Computed values

Q: What does optB88-vdW//r²SCAN+rVV10 give for tris(cyclopentadienyl)lanthanum adsorbed on a full inhibitor layer of (dimethylamino)trimethylsilane (bound by SiMe3(NMe2) + H* → SiC3H9* + C2H7N; 2.5 per nm²) on a-HfO2 (6.7 OH/nm²) (slab cell with a surface area of 1.19 nm²) (remark: not checked against measurements; one patch of a glass that a learned potential made)?
A: The molecular adsorption energy, E(surface + molecule) − E(surface) − E(molecule) is -1.37 eV.

Task: estimate the HSE06-D3(BJ)//r²SCAN+rVV10 result for H2 adsorbed on a-SiO2 (4.1 OH/nm²) bearing O-Co(C5H5)* formed by O-H* + Cp2Co → O-Co(C5H5)* + CpH (slab cell with a surface area of 1.45 nm²) (remark: not checked against measurements; one patch of a glass that a learned potential made; the precursor's own reaction is doubtful; the slab has a lower form).
Answer: molecular adsorption energy, E(surface + molecule) − E(surface) − E(molecule) 0.00 eV

Task: estimate the rev-vdW-DF2//r²SCAN+rVV10 result for tetrakis(dimethylamido)hafnium adsorbed on a full inhibitor layer of 3-hexyne (bound by hexyne + H* → C6H11*; 3.1 per nm²), less one molecule per cell, on TiN(111) surface with a full O monolayer at bulk-continuation N sites, one in three O present as O-H (slab cell with a surface area of 1.62 nm²) (remark: not checked against measurements).
Answer: molecular adsorption energy, E(surface + molecule) − E(surface) − E(molecule) -0.54 eV

Q: What does rev-vdW-DF2//r²SCAN+rVV10 give for tricarbonyl(trimethylenemethane)ruthenium adsorbed on a full inhibitor layer of FC6H4NH2 (bound by FC6H4NH2 → C6H5NF* + ½ H2; 2.5 per nm²), less one molecule per cell, on bare Ru(0001) (1.57 nm² cell) (remark: not checked against measurements; it binds more strongly between the inhibitors)?
A: The molecular adsorption energy, E(surface + molecule) − E(surface) − E(molecule) is -0.21 eV.